DFT results

At the HSE06-D3(BJ)//r2SCAN+rVV10 with a ωB97M-V cluster correction level, the etch step (*Si)GeHCl2 + HCl(g) → *SiH + GeHCl3(g) (HCl breaking the last Ge-Si back bond) on H-Si(111) surface with each top Si atom singly terminated (1.15 nm² cell) (remark: not checked against measurements) shows an adsorption energy of the pre-reaction complex (negative if exothermic) of -0.24 eV, a ΔE$_{rxn}$ with reactants and products at infinite separation of 0.07 eV, an E(adsorbed products) − E(separated reactants) of -0.28 eV and a desorption energy of the gas-phase product of 0.35 eV.